Calculated properties

| formula | space group | case | functional | remark | isotropic hyperfine parameter a(⁶⁹Ga) [MHz] | axial hyperfine coupling constant b of ⁶⁹Ga (with A∥ = a + 2b) [MHz] |
|---|---|---|---|---|---|---|
| wurtzite GaN | P63mc | Fe on Ga's site next to Sc on Ga's site, charge +1, spin 2, about C1 symmetry, nucleus: Ga with 4 N at 1.93 to 2.00 Å, 3.18 Å from the atom with the most spin | PBEsol on HSE06 geometries | the isotropic part lacks core polarization | 17.0 | 1.90 |
| beta-Ga2O3 | C2/m | In on Ga's site next to a vacancy of Ga, charge -1, spin 1, on the Ga site with 4 O at a mean 1.84 Å and the Ga site with 6 O at a mean 2.00 Å, about Cs symmetry, nucleus: Ga with 6 O at 1.91 to 2.09 Å, 1.98 Å from the atom with the most spin, mean of 2 alike | DD-PBE0 on HSE06 geometries | the isotropic part lacks core polarization | -42.0 | -0.23 |